Simulation summary

formula & case & theory & remark & Ru 3d5/2 CLS relative to the substrate component [eV] \\
\hline
clean (110)-oriented RuAl surface & surface Ru atom (bonded to 6 Al and 4 Ru, and to Mo of the adsorbate; level with the adsorbate-free surface's top heavy atom) beside reacted MoOCl4 (split into Cl3MoO (on Al and Ru) and Cl (on Al and Ru)), coverage = 1.00/nm2 & RPBE ΔSCF on r2SCAN+rVV10 geometries & its lab check passed, but had no case like this; other products may be lower & 0.58 \\